DFT results

Compound, Space group, Case, Functional, Transition level ε(2+/0) measured from the VBM [eV], Transition level ε(2+/0) measured down from the CBM [eV], Transition level ε(0/-) measured from the VBM [eV], Transition level ε(0/-) measured down from the CBM [eV]
Y2OS2, P21/c, "Cr on Y's site, site 4e at 0.36 0.55 0.25", HSE, 0.77, 2.81, 1.31, 2.28